Calculated properties

compound  system  theory  remark  -1/-2 CTL referenced to the 4H-SiC VBM [eV]
C on Si's site near the interface of nitrided SiO2 on the polar faces of 4H-SiC  3.9 Å into the 4H-SiC from interface 2, the C face, (000-1), of 4H-SiC against nitrided SiO2, at a site bonded to 4 C  HISS  one site in one model; a metastable level in HSE06; the same calculation in HSE06 missed its lab check  3.45